Calculated properties

α-Al<sub>2</sub>O<sub>3</sub> (R-3c, rhombohedral), Pt<sub>Al</sub> center, charge -1, spin 1, about C3 symmetry, nucleus: O with 3 Al at 1.79 to 1.92 Å and 1 Pt at 2.09 Å, 2.09 Å from the atom with the most spin, mean of 3 alike by r2SCAN on HSE06 geometries => nuclear quadrupole coupling constant of ¹⁷O 2.33 MHz, Voronoi atomic spin population ρ 0.101 electrons
monoclinic HfO2 (P21/c), Se on O's site, charge -1, spin 1/2, on the O site with 3 Hf at a mean 2.08 Å, about C1 symmetry, nucleus: O with 4 Hf at 2.13 to 2.27 Å, 2.13 Å from the atom with the most spin by r2SCAN on HSE06 geometries => nuclear quadrupole coupling constant of ¹⁷O -0.34 MHz, Voronoi atomic spin population ρ 0.072 electrons